Simulation summary

C1 Si3 in P-4m2 by r2SCAN meta-GGA => ρλ along the worst axis 150 ×10⁻¹⁶ Ω m²
Y2CuPdO6 in P21/c by r2SCAN meta-GGA (remark: elastically unstable) => stiffness matrix element C46 -3.0 GPa
K₂TbTmS₄ (potassium terbium thulium sulfide) in P2/m by HSE06 hybrid DFT (remark: 4f levels left out) => calculated energy band gap 3.22 eV
GdSbO2Br2 in P4mm by HSE06 hybrid DFT => calculated lowest direct bandgap 3.19 eV, calculated Eg^SOC 2.39 eV
Sr₂MgCu₄Ge₃ (strontium magnesium copper germanide) in P-4m2 by r2SCAN meta-GGA (remark: metallic, and in good metals electrons carry most of the heat) => B/G 1.93, longitudinal acoustic velocity 4.58 km s⁻¹, transverse speed of sound 2.53 km s⁻¹, mean sound velocity vm 2.82 km s⁻¹, ΘD 316 K, minimum lattice thermal conductivity 0.76 W/mK
C₁₅H₁₂BrClN₂O₃ in Cc by r2SCAN+rVV10 => hole effective mass along [010] 18 m_0, effective hole mass 2° away from the [101] direction 21 m_0
As1 Ba1 F1 Ga1 in P4/nmm by r2SCAN meta-GGA => real dielectric function ε1(633 nm) 8.2, ε2 at 633 nm 7.7
MnVI₄ (manganese vanadium iodide) in P2/m by r2SCAN+U+rVV10 => V quadrupolar coupling magnitude 0.247 MHz, highest V NQR frequency 0.048 MHz